DFT results

## GaN (P63mc) with Sn on 6.25% of the N sites (2.7×10²¹ cm⁻³), periodic array of neutral dopants, at the undoped r2SCAN lattice, no spin-orbit coupling
r2SCAN results
remark: not checked against measurements
calculated mean energy of the majority-spin Sn p level in the gap (above the valence band edge): 1.14 eV
calculated bottom of the majority-spin Sn p level in the gap (above the valence band edge): 0.55 eV
calculated top of the majority-spin Sn p level in the gap (above the valence band edge): 1.59 eV
filling of the majority-spin Sn p level in the gap: 100 %
share on Sn of the majority-spin Sn p level in the gap: 35 %